DFT results

Calculations on the decomposition of surface-bound CH3OH to surface-bound CH2OH and H on Rh(111) with 11.9 coadsorbed F atoms per nm² (surface cell area 1.01 nm²) with harmonic transition-state theory on r²SCAN+rVV10//rev-vdW-DF2 (remark: the same calculation in rev-vdW-DF2 missed its lab check on clean surfaces' barriers; the barrier may be too high, as the path starts above the reactants' lowest state; only an estimate, as no saddle converged; the slab's lower magnetic state isn't used) yield a 200 °C forward rate constant, log10(k/s⁻¹) of -1.5, a 300 °C forward rate constant, log10(k/s⁻¹) of 0.9 and a 400 °C forward rate constant, log10(k/s⁻¹) of 2.6.
Calculations on the reaction Al(dmap)* → Al* + dmap* on Al-terminated Ni2Al3(10-11) (dmap: 1-dimethylamino-2-propoxide) with harmonic transition-state theory on rev-vdW-DF2 (remark: this method missed its lab check on barriers; DFT didn't follow the whole path) yield a 200 °C forward rate constant, log10(k/s⁻¹) of 5.5, a 300 °C forward rate constant, log10(k/s⁻¹) of 6.8, a 400 °C forward rate constant, log10(k/s⁻¹) of 7.7 and a log10 of the reverse rate constant in s⁻¹ at 300 °C, per site at unit coverages of 3.8.
With harmonic transition-state theory on RPBE//rev-vdW-DF2, we obtain for the reaction IrCp(CO)2* → Ir(CO)2* + (Cp)* on Ir(111) precovered with 7.4 O per nm² (surface cell area 1.61 nm²) (remark: the barrier may be far too high, as the path may not begin at the reactant's lowest pose; DFT didn't follow the whole path; may be too fast, as any rise to the separated fragments isn't counted) a 200 °C forward rate constant, log10(k/s⁻¹) of -4.6, a 300 °C forward rate constant, log10(k/s⁻¹) of -1.5, a 400 °C forward rate constant, log10(k/s⁻¹) of 0.6 and a log10 of the reactive uptake coefficient at 300 °C, excluding site blocking by the layer of -18.6.
With harmonic transition-state theory on r²SCAN+rVV10//rev-vdW-DF2, we obtain for splitting of Al(CH3)3* into Al(CH3)2* and CH3* on the (110) face of molybdenum with preadsorbed oxygen at 6.2 × 10¹⁴ cm⁻² (surface cell area 1.12 nm²) (remark: the same calculation in rev-vdW-DF2 missed its lab check on clean surfaces' barriers; an adsorbed state may be short-lived; may be too fast, as any rise to the separated fragments isn't counted) a 200 °C forward rate constant, log10(k/s⁻¹) of 12.3, a 300 °C forward rate constant, log10(k/s⁻¹) of 12.4 and a 400 °C forward rate constant, log10(k/s⁻¹) of 12.5.
With harmonic transition-state theory on r²SCAN+rVV10//rev-vdW-DF2, we obtain for the reaction CH3I* → CH3* + I* on Si-terminated Mo5Si3(110) (remark: the same calculation in rev-vdW-DF2 missed its lab check on barriers) a 200 °C forward rate constant, log10(k/s⁻¹) of 6.2, a 300 °C forward rate constant, log10(k/s⁻¹) of 7.4, a 400 °C forward rate constant, log10(k/s⁻¹) of 8.2, a log10 of the reverse rate constant in s⁻¹ at 300 °C, per site at unit coverages of -6.7 and a log₁₀ of the surface reaction probability per collision from the gas phase at 300 °C of -0.2.
With harmonic transition-state theory on rev-vdW-DF2, we obtain for the reaction Al(N(CH3)2)3I* → Al(N(CH3)2)2I* + N(CH3)2* on Al/Cu-terminated η2-CuAl(001) (axes b < c < a) (remark: this method missed its lab check on barriers; DFT didn't follow the whole path) a 200 °C forward rate constant, log10(k/s⁻¹) of 5.1, a 300 °C forward rate constant, log10(k/s⁻¹) of 6.6, a 400 °C forward rate constant, log10(k/s⁻¹) of 7.6 and a log10 of the reverse rate constant in s⁻¹ at 300 °C, per site at unit coverages of 2.8.
With harmonic transition-state theory on rev-vdW-DF2, we obtain for the reaction HfCpCl3* → HfCpCl2* + Cl* on Hf/N-terminated HfN(100) (remark: this method missed its lab check on barriers) a 200 °C forward rate constant, log10(k/s⁻¹) of 9.4, a 300 °C forward rate constant, log10(k/s⁻¹) of 9.9, a 400 °C forward rate constant, log10(k/s⁻¹) of 10.3, a log10 of the reverse rate constant in s⁻¹ at 300 °C, per site at unit coverages of 8.4 and a log₁₀ of the surface reaction probability per collision from the gas phase at 300 °C of 0.0.
Calculations on Cp ligand loss from Al(CH3CH(CH2)CH3)2(Cp)* to give Al(CH3CH(CH2)CH3)2* and adsorbed Cp on the Al/Co-terminated (110) surface of CoAl with harmonic transition-state theory on RPBE//rev-vdW-DF2 (remark: an adsorbate's ring lies on the surface, and has nearly left its metal; the barrier may be too low, as DFT didn't follow the whole path) yield a 200 °C forward rate constant, log10(k/s⁻¹) of 12.6, a 300 °C forward rate constant, log10(k/s⁻¹) of 12.8 and a 400 °C forward rate constant, log10(k/s⁻¹) of 13.0.
Calculations on the reaction Si3H8* → SiH3SiHSiH3* + H* on Si-terminated PtSi(011) (axes b < a < c) precovered with 3.8 CH2CHCH2 per nm² (surface cell area 1.58 nm²) with harmonic transition-state theory on rev-vdW-DF2 (remark: this method missed its lab check on clean surfaces' barriers) yield a 200 °C forward rate constant, log10(k/s⁻¹) of -1.3, a 300 °C forward rate constant, log10(k/s⁻¹) of 0.9, a 400 °C forward rate constant, log10(k/s⁻¹) of 2.4, a log10 of the reverse rate constant in s⁻¹ at 300 °C, per site at unit coverages of -1.8 and a log10 of the reactive uptake coefficient at 300 °C, excluding site blocking by the layer of -11.9.
Calculations on the splitting of adsorbed MoF6 into adsorbed MoF5 and one F adatom on the Si-terminated (112) face of tetragonal MoSi2 precovered with fluorine at an areal density of 7.3 atoms/nm² (surface cell area 1.24 nm²) with harmonic transition-state theory on r²SCAN+rVV10//rev-vdW-DF2 (remark: the same calculation in rev-vdW-DF2 missed its lab check on clean surfaces' barriers; the surface itself rearranges; the layer rearranges into a higher form than its reference, and a lower one may exist; may include a further rebuilding of the surface; the saddle is mainly another motion than the bond's breaking; may be too fast, as any rise to the separated fragments isn't counted) yield a 200 °C forward rate constant, log10(k/s⁻¹) of 10.6, a 300 °C forward rate constant, log10(k/s⁻¹) of 10.9 and a 400 °C forward rate constant, log10(k/s⁻¹) of 11.2.
Calculations on SiH3CH3* splitting into CH3* and SiH3* on the (112) facet of tetragonal WSi2, Si-terminated, with 12.9 O per nm² preadsorbed (surface cell area 1.24 nm²) with harmonic transition-state theory on r²SCAN+rVV10//rev-vdW-DF2 (remark: the same calculation in rev-vdW-DF2 missed its lab check on clean surfaces' barriers; the surface itself rearranges; the layer rearranges into a higher form than its reference, and a lower one may exist; may include a further rebuilding of the surface) yield a 200 °C forward rate constant, log10(k/s⁻¹) of -24.3, a 300 °C forward rate constant, log10(k/s⁻¹) of -18.0, a 400 °C forward rate constant, log10(k/s⁻¹) of -13.6, a log10 of the reverse rate constant in s⁻¹ at 300 °C, per site at unit coverages of -15.9 and a log10 of the reactive uptake coefficient at 300 °C, excluding site blocking by the layer of -28.6.
Calculations on the surface reaction CH3NH2_ads → CH3_ads + NH2_ads at the Al/Ru-terminated (110) surface of RuAl with harmonic transition-state theory on RPBE//rev-vdW-DF2 yield a 200 °C forward rate constant, log10(k/s⁻¹) of -10.0, a 300 °C forward rate constant, log10(k/s⁻¹) of -6.0, a 400 °C forward rate constant, log10(k/s⁻¹) of -3.2, a log10 of the reverse rate constant in s⁻¹ at 300 °C, per site at unit coverages of -5.9 and a log₁₀ of the surface reaction probability per collision from the gas phase at 300 °C of -17.8.
Calculations on the decomposition of surface-bound CH3CH(CH3)OH to surface-bound CH3CH(CH2)OH and H on Ru(0001) with 9.8 coadsorbed O atoms per nm² (surface cell area 1.02 nm²) with harmonic transition-state theory on r²SCAN+rVV10//rev-vdW-DF2 (remark: the same calculation in rev-vdW-DF2 missed its lab check on clean surfaces' barriers; the barrier may be too high, as the path starts above the reactants' lowest state; may be too fast, as any rise to the separated fragments isn't counted) yield a 200 °C forward rate constant, log10(k/s⁻¹) of 2.7, a 300 °C forward rate constant, log10(k/s⁻¹) of 4.2 and a 400 °C forward rate constant, log10(k/s⁻¹) of 5.3.
With harmonic transition-state theory on rev-vdW-DF2, we obtain for the reaction H2* + Cl* → HCl* + H* on Ni/Si-terminated NiSi(010) (axes b < a < c) (remark: this method missed its lab check on barriers) a log10 of the forward reaction rate per site in s⁻¹ at unit coverages and 200 °C of 3.7, a log10 of the forward reaction rate per site in s⁻¹ at unit coverages and 300 °C of 5.2, a log10 of the forward reaction rate per site in s⁻¹ at unit coverages and 400 °C of 6.2 and a log10 of the reverse rate constant in s⁻¹ at 300 °C, per site at unit coverages of 10.6.
Calculations on cyclo[CH(CH3)CH2N(CH3)2SiHO]* → cyclo[CH(CH3)CH2N(CH3)2SiO]* + H* on Ni(111) with harmonic transition-state theory on RPBE//rev-vdW-DF2 yield a 200 °C forward rate constant, log10(k/s⁻¹) of 13.0, a 300 °C forward rate constant, log10(k/s⁻¹) of 13.0, a 400 °C forward rate constant, log10(k/s⁻¹) of 13.0 and a log10 of the reverse rate constant in s⁻¹ at 300 °C, per site at unit coverages of 9.9.
Calculations on the reaction TaCpN* + H* → TaN* + CpH* on N-terminated ε-TaN(10-11) with harmonic transition-state theory on rev-vdW-DF2 (remark: this method missed its lab check on barriers; the saddle is only one stage's, and another may be higher; DFT didn't follow the whole path) yield a log10 of the forward reaction rate per site in s⁻¹ at unit coverages and 200 °C of -20.5, a log10 of the forward reaction rate per site in s⁻¹ at unit coverages and 300 °C of -14.7, a log10 of the forward reaction rate per site in s⁻¹ at unit coverages and 400 °C of -10.6 and a log10 of the reverse rate constant in s⁻¹ at 300 °C, per site at unit coverages of -1.0.
With harmonic transition-state theory on RPBE//rev-vdW-DF2, we obtain for dissociation of adsorbed CH3C(O)CC(CH3)O into CH3CCC(CH3)O* and O* on the Al/Rh-terminated (110) surface of RhAl at an O precoverage of 5.9 nm⁻² (surface cell area 1.01 nm²) (remark: the surface itself rearranges) a 200 °C forward rate constant, log10(k/s⁻¹) of 2.1, a 300 °C forward rate constant, log10(k/s⁻¹) of 3.9, a 400 °C forward rate constant, log10(k/s⁻¹) of 5.2 and a log10 of the reverse rate constant in s⁻¹ at 300 °C, per site at unit coverages of 2.9.
Calculations on NiCl2* + H* → NiCl* + HCl* at the Si-terminated (111) facet of NiSi2 with 7.8 H per nm² already preadsorbed (surface cell area 1.15 nm²) with harmonic transition-state theory on RPBE//rev-vdW-DF2 (remark: the layer rearranges into a higher form than its reference, and a lower one may exist; it may split as it lands) yield a log10 of the forward reaction rate per site in s⁻¹ at unit coverages and 200 °C of 2.7, a log10 of the forward reaction rate per site in s⁻¹ at unit coverages and 300 °C of 4.5 and a log10 of the forward reaction rate per site in s⁻¹ at unit coverages and 400 °C of 5.8.
Calculations on the reaction Si2H6* + Cl* → SiH3SiH2* + HCl* on Ru/Si-terminated CsCl-type RuSi(110) precovered with 7.2 Cl per nm² (surface cell area 0.97 nm²) with harmonic transition-state theory on optB88-vdW//rev-vdW-DF2 (remark: the same calculation in rev-vdW-DF2 missed its lab check on clean surfaces' barriers; the surface itself rearranges; the layer rearranges into a higher form than its reference, and a lower one may exist; the barrier may be far too high, as the path may not begin at the reactant's lowest pose) yield a log10 of the forward reaction rate per site in s⁻¹ at unit coverages and 200 °C of -0.5, a log10 of the forward reaction rate per site in s⁻¹ at unit coverages and 300 °C of 2.1 and a log10 of the forward reaction rate per site in s⁻¹ at unit coverages and 400 °C of 3.9.
Calculations on the H-elimination step BH2N(C(CH3)(NCH3))(CH3)(ad) → BHN(C(CH3)(NCH3))(CH3)(ad) + H(ad) on Co(0001) with harmonic transition-state theory on r²SCAN+rVV10//rev-vdW-DF2 (remark: the same calculation in rev-vdW-DF2 missed its lab check on barriers; a lower, chelated state may have been missed) yield a 200 °C forward rate constant, log10(k/s⁻¹) of 8.9, a 300 °C forward rate constant, log10(k/s⁻¹) of 9.7 and a 400 °C forward rate constant, log10(k/s⁻¹) of 10.2.
Calculations on the reaction Si3H8* → SiH3SiH2* + SiH3* on Si-terminated IrSi(011) (axes b < a < c) precovered with 4.4 PF3 per nm² (surface cell area 1.57 nm²) with harmonic transition-state theory on optB88-vdW//rev-vdW-DF2 (remark: the same calculation in rev-vdW-DF2 missed its lab check on clean surfaces' barriers; further bonds break past the saddle) yield a 200 °C forward rate constant, log10(k/s⁻¹) of -10.3, a 300 °C forward rate constant, log10(k/s⁻¹) of -6.7, a 400 °C forward rate constant, log10(k/s⁻¹) of -4.3 and a log10 of the reactive uptake coefficient at 300 °C, excluding site blocking by the layer of -18.8.
With harmonic transition-state theory on rev-vdW-DF2, we obtain for the reaction Zr(CH3CH(CH2)CH3)Cl3* → Zr(CH3C(CH2)CH3)Cl3* + H* on Al-terminated D023-ZrAl3(110) (remark: this method missed its lab check on barriers; the barrier may be too low, as DFT didn't follow the whole path) a 200 °C forward rate constant, log10(k/s⁻¹) of 9.0, a 300 °C forward rate constant, log10(k/s⁻¹) of 9.7, a 400 °C forward rate constant, log10(k/s⁻¹) of 10.2 and a log10 of the reverse rate constant in s⁻¹ at 300 °C, per site at unit coverages of 9.0.
With harmonic transition-state theory on rev-vdW-DF2, we obtain for the reaction Ti(N(CH3)2)Cl2* → Ti(N(CH3)2)Cl* + Cl* on Si-terminated C49-TiSi2(021) (axes a < c < b) (remark: this method missed its lab check on barriers) a 200 °C forward rate constant, log10(k/s⁻¹) of 10.7, a 300 °C forward rate constant, log10(k/s⁻¹) of 10.9, a 400 °C forward rate constant, log10(k/s⁻¹) of 11.1 and a log10 of the reverse rate constant in s⁻¹ at 300 °C, per site at unit coverages of 6.3.
With harmonic transition-state theory on r²SCAN+rVV10//rev-vdW-DF2, we obtain for the CO* → C* + O* reaction on silicon-terminated TaSi2(10-12) precovered with 15.7 silicon atoms per nm² (surface cell area 1.53 nm²) (remark: the same calculation in rev-vdW-DF2 missed its lab check on clean surfaces' barriers; an adsorbed state may be short-lived; the layer has a lower arrangement that the search missed; the saddle has no imaginary mode on a rigid slab; the surface itself rearranges; the layer is metastable) a 200 °C forward rate constant, log10(k/s⁻¹) of 6.2, a 300 °C forward rate constant, log10(k/s⁻¹) of 7.2 and a 400 °C forward rate constant, log10(k/s⁻¹) of 7.9.
Calculations on SiHCl3* → SiHCl2* + Cl* on Co-precovered, Si-terminated CoSi2(111) (5.4 Co/nm²) (surface cell area 1.12 nm²) with harmonic transition-state theory on RPBE//rev-vdW-DF2 (remark: it may split as it lands; the program warned about an electronic state; DFT didn't follow the whole path; the reactant is unbound in this method, so this means little) yield a 200 °C forward rate constant, log10(k/s⁻¹) of 10.0, a 300 °C forward rate constant, log10(k/s⁻¹) of 10.5 and a 400 °C forward rate constant, log10(k/s⁻¹) of 10.8.
With harmonic transition-state theory on optB88-vdW//rev-vdW-DF2, we obtain for the reaction Cu(dmap)2* + H* → Cu(dmap)* + Hdmap* on Al-terminated θ-CuAl2(001) (Hdmap: 1-dimethylamino-2-propanol, dmap: 1-dimethylamino-2-propoxide) (remark: the same calculation in rev-vdW-DF2 missed its lab check on barriers; a bond is so stretched that an adsorbate may be little more than its pieces) a log10 of the forward reaction rate per site in s⁻¹ at unit coverages and 200 °C of -1.9, a log10 of the forward reaction rate per site in s⁻¹ at unit coverages and 300 °C of 0.8 and a log10 of the forward reaction rate per site in s⁻¹ at unit coverages and 400 °C of 2.6.
Calculations on the surface reaction Co(CH2CHCH2)(CO)3(ads) → Co(CH2CHCH)(CO)3(ads) + H(ads) on Co/Si-terminated CoSi(100) with 14.1 Si adatoms per nm² (surface cell area 1.56 nm²) with harmonic transition-state theory on rev-vdW-DF2 (remark: this method missed its lab check on clean surfaces' barriers; the surface itself rearranges) yield a 200 °C forward rate constant, log10(k/s⁻¹) of 3.7, a 300 °C forward rate constant, log10(k/s⁻¹) of 5.4, a 400 °C forward rate constant, log10(k/s⁻¹) of 6.7 and a log₁₀ of the surface reaction probability per collision from the gas phase at 300 °C of -5.4.